Computed values

amorphous Si46Li23Ti19Al12 oxide; r2SCAN (remark: a learned potential made the glass); static dielectric constant 7.146
amorphous Zr59B25Ti16; r2SCAN (remark: a learned potential made the glass; this method failed its lab check); combined electronic and vibrational thermal conductivity at 600 K 8.65 W/m-K
non-crystalline Ge29Sb18Se53; r²SCAN+rVV10 (remark: a learned potential made the glass); ρ 4.88 g/cm3
non-crystalline Ag11Ge20Se47S22; r²SCAN+rVV10 (remark: a learned potential made the glass); harmonic specific heat at 100 K 0.231 J/g·K; harmonic specific heat at 150 K 0.280 J/g·K; harmonic specific heat at 200 K 0.306 J/g·K; harmonic specific heat at 250 K 0.321 J/g·K; harmonic specific heat at 300 K 0.330 J/g·K; harmonic specific heat at 400 K 0.339 J/g·K